the reaction SiHN(CH3)2* → SiN(CH3)2* + H* on Mo/Si-terminated tetragonal MoSi2(110) by rev-vdW-DF2 => length of the breaking Si-H bond in the transition state 2.45 Å, imaginary frequency of the transition state (magnitude, rigid slab) 100 cm^-1, q_Bader(ads) at the TS -0.32 e, ΔE_ZPE‡ for the forward reaction -0.08 eV
aqueous-phase scission of the indium–nitrogen bond in In(OH)2(H2O)-NH2 (a molecular model for InN) by H3PO4, +3 explicit H₂O, c(etchant) = 1 mol/L, metal first coordinates the entering group, alternative to the most favorable path found by ωB97M-V/C-PCM//B3LYP-D4 (remark: this method missed its lab check; the metal has fewer neighbors than in many solids, so may react far more easily than its film; the metal may hold too few waters; ωB97M-V's barriers on metals are below measured ones) => Δ‡G at 25 °C (greatest increase from the reactants or any preceding local minimum) 63.4 kJ/mol
α-cristobalite SiO2(101) surface with 4.9 single silanol groups per nm², band of the O-C stretch of CH3 bonded to O (the lower in wavenumber of 2 such; one mode per cell) at the reacting site after the step O-Hf(OMe)3* → O-HfH(OMe)2* + H2C=O (earlier: Hf(OMe)4 monomer binds at O-H and loses OMe as MeOH), A_cell = 1.6 nm² by rev-vdW-DF2 (remark: not checked against measurements; the product may have lower forms) => IIR per cell (E ⊥ surface) 5.0 km/mol
amorphous Ga2O3, O atom (neighbours Ga at 1.90 Å (which has 3 O), Ga at 1.99 Å (6 O), Ga at 2.01 Å (4 O), Ga at 2.24 Å (5 O); 2.77 Å from the defect) at an O vacancy holding one H (charge 0; as H on metal; the missing O was bonded to 3 Ga; nearest metals Ga at 2.0 Å, Ga at 2.1 Å, Ga at 2.1 Å, Ga at 3.0 Å and Ga at 3.2 Å) by DFT-r2SCAN (remark: a learned potential made the glass; this form is never the stable one in HSE06) => s-projected atomic spin population (PAW sphere) 0.007 electrons, p component of the local spin magnetization in the PAW sphere 0.058 electrons
amorphous In-Zn oxide (In:Zn = 1:5), O atom (bonded to 2 In and 2 Zn; 3.66 Å from the defect) at an O vacancy (charge +2; the missing O was bonded to 1 In and 3 Zn; nearest metals Zn at 2.2 Å, In at 2.3 Å, Zn at 2.3 Å, Zn at 2.5 Å and Zn at 3.3 Å) by LAK on r2SCAN geometries (remark: such values missed their lab check; a learned potential made the glass) => ¹⁷O QCC (C_Q) 2.71 MHz
α-Al2O3 (space group R-3c), Zn on Al's site next to a vacancy of Al, charge -2, spin 1, about C1 symmetry, nucleus: Al with 6 O at 1.83 to 1.99 Å, 1.92 Å from the atom with the most spin by DD-PBE0 on HSE06 geometries => aluminum-27 nuclear quadrupole coupling eQV_zz/h 3.21 MHz, Voronoi spin population of the atom -0.007 electrons
Al7BN8 (space group Cm), palladium on the aluminum site, ordered-alloy cell, site 4b, N coordination number 4, mean interatomic distance to these N atoms 1.90 Å by DD-RSH-CAM => dNN(Pd–N) at q = 0 2.03 Å, palladium displacement from the lattice site in the 0 charge state 0.33 Å, dNN(Pd–N) at q = -1 2.12 Å, palladium displacement from the lattice site in the -1 charge state 0.22 Å, dNN(Pd–N) at q = -2 2.10 Å, palladium displacement from the lattice site in the -2 charge state 0.44 Å
cubic BAs (space group F-43m), bismuth on the boron site by DD-RSH-CAM (remark: unreliable, as a larger cell changes the relaxation energy greatly) => reorganisation energy λ for hole capture by a centre of charge 0 0.24 eV, mean phonon energy of the q → q + 1 hole-capture transition with q = 0 28 meV
m-ZrO2, bismuth on the zirconium site, net magnetization 1 μB (q = 0), 0 μB (q = -1) by DFT-r2SCAN (remark: one charge is never the lowest (negative U); the host also self-traps holes; such energies were too low in their lab check) => vertical PL energy, valence band hole captured by the defect at q = -1 0.52 eV, Franck-Condon photoionization energy for hole release from charge 0 2.09 eV
amorphous In-Ga oxide (In:Ga = 2:1), In atom (bonded to 4 O and 1 H; to 5 O without the defect; 1.90 Å from the defect) at an O vacancy holding one H (charge -1; as H on metal; the missing O was bonded to 2 In and 1 Ga; nearest metals Ga at 1.8 Å, In at 2.0 Å, In at 2.4 Å, In at 3.4 Å and In at 3.5 Å) by HSE06 on r2SCAN geometries (remark: such values missed their lab check, which had only other elements; a learned potential made the glass; it may ionize in a larger cell; metals trap two of the electrons, and in HSE06 such forms are almost never as stable as charge +1; includes a lasting rearrangement of the glass) => indium-115 quadrupolar coupling C_Q 289 MHz
Ru(CO)5/Ru(0001) by r2SCAN+rVV10//rev-vdW-DF2 (remark: the same calculation in rev-vdW-DF2 missed its lab check; a ligand is bound by another atom than usual; some starts fell apart, so it may be short-lived) => Ead (negative = bound) -5.32 eV, E_f (vs. Ru(s), CH4(g), H2O(g), H2(g)) 6.41 eV
protonolysis reaction Rh(CH2CHCH2)(CO)2(g) + CH3SH(g) → Rh(CH3S)(CO)2(g) + CH3CHCH2(g) by PBE0-D3(BJ)//ωB97X-D3(BJ) (remark: the same calculation in ωB97M-V missed its lab check on transition metals' reaction enthalpies) => enthalpy of reaction at 298 K 31.9 kJ/mol
O vacancy with added H near the interface of HfO2/SiO2 on Si(001) (model 2), 0.8 Å deep in a-SiO2 from interface 1 (top (001) surface of Si) by DFT-r2SCAN (remark: one site in one model; the passivant doesn't stay bonded at the defect; its depth differs with its charge; not checked against measurements) => binding energy relative to an isolated H atom with the Fermi level at Si midgap (positive = bound) 1.28 eV, H detachment energy to a free atom (electron chemical potential at the Si conduction band bottom, positive if bound) 1.66 eV
rhombohedral LaAlO3 (space group R-3c), Ni on Al's site, net spin 1 μB at charge 0 and 2 μB at charge -1 by DD-r2SCAN (remark: such values missed their lab check) => energy released on relaxing charge state 0 from the equilibrium geometry of charge state -1 to its own 1.16 eV, Huang–Rhys factor in charge state 0, starting from the geometry of charge state -1 24, ħΩ (charge 0, 0/-1 configuration coordinate) 43 meV, energy released on relaxing charge state -1 from the equilibrium geometry of charge state 0 to its own 1.36 eV, Huang–Rhys factor in charge state -1, starting from the geometry of charge state 0 27, ħΩ (charge -1, 0/-1 configuration coordinate) 44 meV
single Os atom adsorbed on clean RuAl(110) by RPBE (remark: the same calculation in r2SCAN+rVV10 missed its lab check on metal adatoms) => Ead, free-atom reference (negative for exothermic adsorption) -5.428 eV
attack of HF2⁻(aq) that breaks the Ti–O bond of Ti(OSiH3)2(OH)-OSiH3 (a cluster representing titanium silicate), microsolvated by 3 extra waters, 1 mol/L etchant, metal binds the entering ligand first by r2SCAN-D4/SMD//B3LYP-D4 (remark: this method missed its lab check; rough, as its top isn't a saddle; the metal has fewer neighbors than in many solids, so may react far more easily than its film; the metal may hold too few waters; ωB97M-V's barriers on metals are below measured ones; forms with a further bridge, which can be much lower, were left out) => Δ‡G at 25 °C (greatest increase from the reactants or any preceding local minimum) 43.3 kJ/mol, log10 of the reaction rate per bond in 1/s from the Eyring equation at 25 °C with 1 M etchant 5.2
HfO2 in the monoclinic P21/c phase, anion-doped with Se on 1.56% of anion sites, Hf32O63Se cell at its equilibrium lattice parameters by r2SCAN+rVV10 => mean static dielectric constant at fixed strain 18.1, ε_min^S (static, smallest principal value) 14.9, intermediate principal static dielectric constant at constant strain 18.8, highest principal static k value at fixed strain 20.7
the reaction N2H4* → 2 NH2* on Mo(321) precovered with 3.6 N(CH3)2 per nm², 1.11 nm² cell by rev-vdW-DF2 => r‡(N–N), breaking bond 1.83 Å, imaginary frequency of the transition state (magnitude, rigid slab) 567 cm^-1, q_Bader(ads) at the TS -0.32 e, ΔE_ZPE‡ for the forward reaction -0.11 eV
bare Ir(111), band of the symmetric C-H stretch of CH3 bonded to Al and Ir (one mode per cell) at the reacting site before the step Cl* + AlMe2* → AlMe2Cl (earlier: AlMe2Cl monomer dissociates at its bond to Cl), 1.0 nm² cell by DFT-PBEsol (remark: not checked against measurements) => IIR per cell (E ⊥ surface) 4.2 km/mol
amorphous In-Ga-Zn-O (In:Ga:Zn = 3:1:1), O atom (neighbours In at 2.08 Å (which has 5 O), In at 2.20 Å (6 O), In at 2.22 Å (5 O), In at 2.34 Å (5 O); 2.47 Å from the defect) at an O vacancy (charge +2; the missing O was bonded to 3 In and 1 Zn; nearest metals In at 2.2 Å, In at 2.4 Å, Zn at 2.7 Å, In at 2.7 Å and Zn at 2.9 Å), 1 eV broadening applied, energy calibrant: measured ZnO peak by r2SCAN with a full core hole (remark: not checked against measurements; a learned potential made the glass) => oxygen K-edge photoabsorption cross section at peak 1 of 2 1.17 Mb, O K-edge absorption cross section at the 2nd of 2 peaks 0.60 Mb
A-La2O3, chromium on the lanthanum site, net magnetization 2 μB (q = +1), 3 μB (q = 0) by DD-r2SCAN (remark: the host also self-traps holes; such values missed their lab check) => emission FWHM at 0 K for hole capture in charge state 0 0.60 eV
amorphous indium zinc oxide with an atomic In:Zn ratio of 1:3, O atom (neighbours Zn at 1.81 Å (which has 3 O), Zn at 1.88 Å (4 O), Zn at 2.06 Å (4 O), Zn at 2.07 Å (4 O); 2.76 Å from the defect) at an O vacancy (charge +2; the missing O was bonded to 1 In and 3 Zn; nearest metals Zn at 2.4 Å, In at 2.4 Å, Zn at 2.5 Å, Zn at 2.7 Å and Zn at 2.9 Å) by HSE06 on r2SCAN geometries (remark: such values missed their lab check; a learned potential made the glass) => ¹⁷O QCC (C_Q) 3.97 MHz, asymmetry parameter of the nuclear quadrupole interaction 0.55
amorphous In-Ga oxide (In:Ga = 1:5), O atom (bonded to 1 In and 2 Ga; 2.86 Å from the defect) at an O vacancy (charge +2; the missing O was bonded to 1 In and 2 Ga; nearest metals Ga at 2.2 Å, Ga at 2.4 Å, Ga at 2.8 Å, Ga at 2.8 Å and In at 2.9 Å) by LAK on r2SCAN geometries (remark: such values missed their lab check; a learned potential made the glass; the sign means little, as η is near 1) => ¹⁷O QCC (C_Q) 4.47 MHz
B adatom on Ta(100) by transition-state theory on RPBE with r2SCAN+rVV10's prefactor (remark: the same calculation in r2SCAN+rVV10 missed its lab check on barriers) => rate constant k_hop(25 °C) per path, easiest direction 1.7e-21 s⁻¹, rate constant k_hop(100 °C) per path, easiest direction 1.1e-14 s⁻¹, rate constant k_hop(250 °C) per path, easiest direction 6.3e-07 s⁻¹, rate constant k_hop(400 °C) per path, easiest direction 0.013 s⁻¹
reaction Rh(EtCp)(cod)* → Rh(cyclo[C(CHCH3)CHCHCHCH])(cod)* + H* on Rh(100), cod: 1,5-cyclooctadiene by harmonic transition-state theory on optB88-vdW//rev-vdW-DF2 (remark: the same calculation in rev-vdW-DF2 missed its lab check on barriers; an adsorbed state has a lower form, perhaps behind a barrier) => log10 k_fwd (s⁻¹) at 200 °C 10.4, log10 k_fwd (s⁻¹) at 300 °C 10.8, log10 k_fwd (s⁻¹) at 400 °C 11.1
amorphous HfO2 surface with 6.7 OH groups per nm², band of the O-H stretch of hydrogen-bonded OH bonded to two Hf (the higher in wavenumber of 2 such; one mode per cell) at the reacting site after the step O-H* + MoO2Cl2 → O-MoO2Cl* + HCl, A_cell = 1.2 nm² by rev-vdW-DF2 (remark: such values missed their lab check in r2SCAN+rVV10; one small patch, and a learned potential made the glass; the product may have lower forms) => harmonic frequency 3450 cm^-1
Al3Ni2 (space group P-3m1), zirconium impurity atoms dissolved, rich limits from the elemental reference phases or the onset of spontaneous vacancy formation, neglecting secondary compound phases by optB86b-vdW on r2SCAN geometries (remark: the same calculation in r2SCAN missed its lab check; this route is in doubt) => Q (V_Ni mechanism, equilibrium, Ni-rich, from the most stable site) 6.33 eV, equilibrium activation energy for diffusion by the Al vacancy mechanism, relative to its most stable site (Ni-rich limit) 2.35 eV, equilibrium activation energy for diffusion by the Ni vacancy mechanism, relative to its most stable site (Al-rich limit) 2.23 eV, Q (V_Al mechanism, equilibrium, Al-rich, from the most stable site) 3.39 eV
zincblende GaSb, tellurium on the antimony site, charge +1, atom: Sb with 4 Ga at 2.64 to 2.67 Å, 4.3 Å from the defect by r2SCAN ΔSCF (remark: such values missed their lab check, which had only other elements; one k-point can split like atoms by about 0.3 eV) => Sb 3d core-level shift relative to the perfect crystal 0.22 eV, initial-state contribution to the Sb 3d core-level shift relative to the perfect crystal 0.22 eV, final-state contribution to the Sb 3d core-level shift relative to the perfect crystal 0.00 eV
titanium-doped β-Ga2O3 (C2/m) at a doping level of 6.3×10²⁰ cm⁻³ (1.67% of the gallium sites), periodic supercell, dopant charge state q = 0, site next to 6 O, undoped r2SCAN cell parameters, SOC not included by DFT-r2SCAN (remark: not checked against measurements; dopant states pin the Fermi level, so the carrier count is an estimate) => total magnetization per dopant atom 0.89 μB, atom-resolved magnetic moment M(Ti) 0.78 μB, magnetic moment on the ligands of Ti -0.03 μB
metathesis reaction TaH3(CH3O)2 + AlH3 → TaH4(CH3O) + AlH2(CH3O) in the gas phase by PBE0-D3(BJ)//ωB97X-D3(BJ) (remark: not checked against measurements) => enthalpy of reaction at 298 K 72.0 kJ/mol
single Y atom inserted into the a-Si:H network at 10 at.% H, mean of per-cell minimum-energy sites by DD-PBE0 on r2SCAN geometries (remark: not checked against measurements; a learned potential made the glass; charge or spin leaves the guest in some cells; an electronic state is unsure) => (+1/0) CTL above the VBM 0.95 eV
NbN (space group Fm-3m), under a constant hydrostatic tension of 2 GPa, in tension along [111], other stresses relaxed, stress and strain counted from the hydrostatic state by DFT-PBEsol (remark: in r2SCAN the structure is unstable, or nearly so, even before it's strained) => Cauchy stress at 57.5% tensile strain 97.8 GPa, Cauchy stress at 60% tensile strain 95.8 GPa